First-principles data

DFT (PBEsol) gives a neutral Ir-on-Hf antisite (site 1 of 3) in Hf6Ir5Rh in P-1 (24-atom cell) an electronic density of states near the Fermi level (within about 0.4 eV) of 0.526 states/eV per atom.
HSE06 hybrid DFT gives Cd replacing Ga in Al3Ga2RuSc3 in P31m (on 1 of 6 sublattice sites) an electronic density of states near the Fermi level (within about 0.4 eV) of 0.438 states/eV per atom.
DFT (PBEsol) predicts that HfIn2Mg2Zr3 in Fmmm has an electronic density of states near the Fermi level (within about 0.4 eV) of 0.817 states/eV per atom, a G_VRH of 42.86 GPa, a Hill-averaged Young's modulus of 110.9 GPa, a mixing energy relative to MgZr2In and MgHf2In in the P4/mmm structure of -0.957 meV atom⁻¹, a Poisson's ratio (Hill) of 0.294 and a polycrystalline longitudinal sound velocity of 4.511 km s⁻¹.
DFT-LDA gives neutral antisite Al on the As sublattice (site 1 of 8) in Al3As8B4In in Cm (48-atom simulation cell) an electronic density of states near the Fermi level (within about 0.4 eV) of 0.093 states/eV per atom.
r2SCAN-L gives Au3Mg5 in I4/mcm an electronic density of states near the Fermi level (within about 0.4 eV) of 0.273 states/eV per atom.
OFR2 predicts that YNi4Sb2 in P42/mnm has an electronic density of states near the Fermi level (within about 0.4 eV) of 0.798 states/eV per atom.
DFT (PBEsol) predicts that Br replacing S (4-fold site) in Rh3S8 in R-3 (on 1 of 24 sublattice sites) has an electronic density of states near the Fermi level (within about 0.4 eV) of 0.256 states/eV per atom.
r2SCAN+SOC gives Ga2La3Ni4 in C2/m an electronic density of states near the Fermi level (within about 0.4 eV) of 0.752 states/eV per atom.
rev-vdW-DF2 predicts that the neutral Ta vacancy in InRu3Ta2 in P4/mmm (24-atom simulation cell) has an electronic density of states near the Fermi level (within about 0.4 eV) of 0.291 states/eV per atom.
HSE06+D3(BJ) gives ZrTaSe2Te2 in P-3m1 an electronic density of states near the Fermi level (within about 0.4 eV) of 0.337 states/eV per atom, a G_VRH of 39.45 GPa, a Hill-averaged Young's modulus of 92.73 GPa, an elastic stiffness constant C11 of 127.5 GPa, an elastic stiffness constant C12 of 23.46 GPa and an elastic stiffness constant C13 of 14.97 GPa.
rev-vdW-DF2 gives As replacing Se (next to 1 Nb and 2 Zr) in a sheet of NbSe6Zr2 (on 1 of 18 sublattice sites) (remark: doubtful) an electronic density of states near the Fermi level (within about 0.4 eV) of 0.361 states/eV per atom.
HSE06 hybrid DFT predicts that Ir2TaTi5 in P-4m2 has an electronic density of states near the Fermi level (within about 0.4 eV) of 0.744 states/eV per atom.